DFT results

| compound | symmetry | case | theory | result |
|---|---|---|---|---|
| Bi4 P2 Se1 Te5 | P3m1 | +1% biaxial strain in the (10-10) plane | optB88-vdW | E_strain 1.248 meV per atom; average in-plane stress (tensile positive) 0.631 GPa |
| S8 Sn2 V1 W1 | C2/m | - | DFT (LDA) | average DOS within approximately ±0.4 eV of the Fermi level 0.471 states/eV per atom |